First-principles data

## monoclinic In3Ti2SnO6 (space group C2/m, no. 12)
r2SCAN results
Voigt-Reuss-Hill Poisson ratio ν_VRH: 0.297
polycrystalline longitudinal sound velocity: 5.914 km/s
polycrystalline shear wave velocity: 3.176 km/s
Debye temperature from elastic constants: 432.1 K